DFT results

crystal & space group & case & functional & remark & γ_surf [J m-2] \\
\hline
Mg₄ScZn₅(110) surface & P4/mmm & 9.2 Å film & r²SCAN & - & 0.9 \\
Zr2Ni2Sb & P4/mbm & (101) surface, 9.6 Å film & PBEsol & - & 1.8 \\
LaGa3 & C2/m & (001) surface, 13.9 Å film & r²SCAN & - & 1.0 \\
BaCo₂Ga₅(010) surface & Immm & 6.9 Å film & r²SCAN & - & 1.1 \\
LaAgZn₂(100) surface & Pnma & 10.5 Å film & BEEF-vdW & doubtful: it includes the strain energy of another functional's geometry & 0.9 \\
YSeF(101) surface & P4/nmm & 10.1 Å film & r²SCAN & - & 0.8 \\
CaPtGeSi₂(100) surface & I4mm & 10.7 Å film & PBEsol & - & 1.0 \\
RhNiAl2 & Fm-3m & (110) surface, 16.6 Å film & PET-OMat-S (machine-learned potential) & - & 1.5 \\
Ti2Al & P63/mmc & (10-10) surface, 3.9 Å film & r2SCAN+rVV10 & - & 2.5 \\
W₅Ag₃(100) surface & Immm & 5.0 Å film & EAM (force field) & doubtful: the cell's symmetry or starting geometry may have kept it from a lower structure & 2.1 \\
MgZrPdZn(110) surface & F4̄3m & 18.3 Å film & PBEsol & - & 1.6 \\
CaPt₂GaSi(100) surface & P4/nmm & 4.1 Å film & TM & doubtful: it includes the strain energy of another functional's geometry & 1.3 \\